First-principles data

B3 aluminum monophosphide, O interstitial, 1E20 defects/cc, defect charge -2, free-carrier scattering off
functional: r2SCAN + T-matrix and Boltzmann transport
remark: this method missed its lab check on dopants that give free carriers; the defect's scattering is probably a little low
reduction in lattice thermal conductivity at 300 K: 54 %
Δ(1/κ) at 300 K: 11 m K/kW

wurtzite AlN with Gd on 16.7% of the cation sites, stress-free, one quasi-random Al40Gd8N48 cell, single domain
functional: PBEsol
remark: not checked against measurements
stiffness matrix element C11: 293 GPa
stiffness matrix element C12: 132 GPa
stiffness matrix element C13: 114 GPa
stiffness matrix element C33: 276 GPa
stiffness matrix element C44: 85 GPa

gaseous PMe2(SMe)⁻, doublet, anion of: (methanethiolato)dimethylphosphine
functional: ωB97X-D3(BJ)
remark: the ion is at best metastable
net atomic charge of phosphorus in the Hirshfeld scheme: -0.11 e
Hirshfeld charge q(CH3) of each methyl ligand: -0.15 e
Hirshfeld charge on the methanethiolato ligand: -0.59 e
Hirshfeld spin population on the P atom: 0.58
Hirshfeld spin on each CH₃ ligand: 0.05
Hirshfeld spin population on the methanethiolato ligand: 0.30

amorphous Ga-Zn oxide (Ga:Zn = 1:1), Ga atom (bonded to 4 O; 2.63 Å from the defect) at interstitial H (charge +1; as a hydroxyl; nearest metals Ga at 2.3 Å, Zn at 2.3 Å, Ga at 2.4 Å, Ga at 2.6 Å and Zn at 2.8 Å)
functional: r²SCAN
remark: such values missed their lab check; a learned potential made the glass
⁷¹Ga quadrupole coupling constant (C_Q): -16.6 MHz
EFG asymmetry parameter η: 0.18

low quartz (silicon(IV) oxide), O self-interstitial, charge +1, spin 1/2, about C1 symmetry, nucleus: O with 2 Si at 1.58 to 1.64 Å, 3.34 Å from the atom with the most spin
functional: DD-PBE0 on HSE06 geometries
¹⁷O A_iso: -1.44 MHz
axial component of the ¹⁷O hyperfine tensor, (A∥ − A_iso)/2: -2.31 MHz
e²qQ/h for ¹⁷O: -5.65 MHz
∫(ρ↑ − ρ↓) dV over the atom's Voronoi cell: 0.010 electrons

amorphous In-Ga-Zn oxide (In:Ga:Zn = 1:3:6), O atom (neighbours Ga at 1.86 Å (which has 4 O), Zn at 1.92 Å (3 O), Zn at 2.13 Å (4 O), In at 2.29 Å (6 O); 2.5 Å from the defect) at an O vacancy (charge +2; the missing O was bonded to 1 Ga and 3 Zn; nearest metals Zn at 2.2 Å, Ga at 2.5 Å, Zn at 2.6 Å, Zn at 2.7 Å and Zn at 3.4 Å), 1 eV broadening, energy scale calibrated to ZnO's measured peak
functional: r2SCAN with half a core hole
remark: such values missed their lab check; a learned potential made the glass
O K-edge XANES onset energy at σ = 0.25 Mb: 532.21 eV
absorption-weighted mean photon energy ⟨E⟩ at the O K edge from 528 to 548 eV: 539.12 eV
energy of the 1st of 3 peaks in the oxygen K-edge X-ray absorption spectrum: 534.6 eV
position of the 2nd of 3 oxygen K-edge absorption peaks: 540.2 eV
energy position of peak 3 of 3 in the O K-edge absorption spectrum: 542.8 eV

H atom transfer from adsorbed CH2CNH to the Si-terminated TaSi2(10-12) surface, leaving CH2CN*
functional: optB88-vdW//rev-vdW-DF2
remark: not checked against measurements
reaction energy with each species adsorbed separately: 0.18 eV

bare Ru(0001), reaction MoO2Cl2 → MoO2Cl* + Cl* at a full inhibitor layer of bis(dimethylamino)dimethylsilane (bound by SiMe2(NMe2)2 → SiC6H17N2* + ½ H2; 1.9 per nm²), 1.57 nm² cell
functional: r2SCAN+rVV10
remark: not checked against measurements; the inhibitors move aside, over an unknown barrier; the top may be a constrained point on the way into the layer
ETS − E(separated reactants): -0.79 eV

Si/Ce co-substituted Pca2₁ HfO2 (Si on 6.25% of cation sites, Ce on 6.25% of cation sites), 0 GPa, Hf28Si2Ce2O64 quasirandom supercell, single configuration
functional: r2SCAN+rVV10
effective number of nearest neighbors of Si: 4.3
average length of bonds to Si: 1.711 Å
effective number of nearest neighbors of Hf: 6.5
average length of bonds to Hf: 2.122 Å
effective number of nearest neighbors of Ce: 6.6
average length of bonds to Ce: 2.257 Å

an extra La atom in organosilicate glass (SiCOH) with CH2 as a quarter of its bridges, Fermi level at mid-gap
functional: r²SCAN
remark: not checked against measurements; the glass is a bond-switching model
most stable charge state: 1 e

zinc-blende SiGe [F-43m], interstitial B, an ordered alloy, charge +1, C3v symmetry, local vibrational mode: the 3rd highest of 3 found about its light atoms, mostly of atoms other than the defect's B, 2-fold degenerate, in a phonon gap
functional: PBEsol at r2SCAN's lattice
remark: its lab check passed, but had no case like this; the structure may be metastable in r2SCAN; further local modes may be missing
harmonic frequency calculated in the 64-atom host supercell with one k-point: 253 cm⁻¹

polar orthorhombic Hf0.5Zr0.5O2(001) thin film (space group Pca2_1) with silicon-terminated WSi2(001) top and bottom electrodes shorted together, 8 cation planes thick, ordered alloy, tetragonal WSi2 strained to fit the film, abrupt single-domain model, polarization counted from cubic fluorite, planes counted from the interface that the polarization points away from
functional: r2SCAN+rVV10
remark: not checked against measurements
g(EF) for cation layer 7: 0.0065 per eV per cation
g(EF) for cation layer 8: 0.081 per eV per cation

the aqueous cleavage of the Si-Ge bond of Si(GeH3)(OH)2-GeH3 (a cluster model of SiGe) by F⁻ with NH4⁺, 3 further explicit waters, etchant at 1 mol/L, its parts already together, associative path
functional: LC-ωPBE-D3(BJ)/SMD//B3LYP-D4
remark: this method missed its lab check; ωB97M-V's barriers for Ge and SiGe are far above those from measured etch rates
Gibbs free energy of activation ΔG‡ at 25 °C for the greatest climb from the reactants or any previously reached minimum: 53.9 kJ/mol
log10 of the per-bond transition state theory rate in s⁻¹ at 25 °C with 1 M preformed etchant complex: 3.4

InGaZnO4 (amorphous, quench rate = 270 K/ps), Zn atom (with a share of the trapped electrons; neighbours O at 1.84 and 1.98 Å; nearest metal Ga at 2.45 Å; 1.33 Å from the defect) at an O vacancy (charge 0; the missing O was bonded to 1 In, 1 Ga and 1 Zn; nearest metals Zn at 1.3 Å, Ga at 2.0 Å, In at 2.4 Å, Ga at 3.2 Å and Ga at 3.5 Å)
functional: HSE06 ΔSCF on r2SCAN geometries
remark: not checked against measurements; a learned potential made the glass
Zn 2p BE shift vs. mean Zn BE of the defect-free film: 0.24 eV

C_Mo defect 2.4 Å beneath the Si-terminated (110) surface of Mo3Si
functional: RPBE on rescaled rev-vdW-DF2 geometries
remark: the same calculation in rev-vdW-DF2 missed its lab check on pure metals; a host atom moved far off its site
ΔE for host + CH4(g) → host with C in place of one Mo + 2 H2(g) + Mo(s): 4.32 eV
impurity segregation energy, E(this site) − E(same site type 4.1 Å deep): -0.15 eV

clean Pt(111) surface, reaction MoOF4 → MoF4* + O*, A = 1.07 nm² per cell
functional: RPBE//r2SCAN+rVV10
remark: not checked against measurements; its electronic state is in doubt
reaction energy from the separated reactants to the adsorbed products: 1.66 eV